First-principles data

According to r²SCAN, the (10-10) surface of Y2Ir3Ga (P63/mmc) (9.5 Å film) has an E_surf of 2.01 J m⁻².